NiAs-type magnesium telluride (P63/mmc, hexagonal) / r2SCAN+rVV10 / volumetric mass density: 4.85 g/cm³ / energy above the convex hull of competing phases: 23 meV per atom / cohesive energy: 3.17 eV per atom; vs expt.: MgTe (phase not stated): density 3.86 g/cm³ (hexagonal), cohesive energy 571 kJ/mol, or 2.96 eV per atom (heats of formation)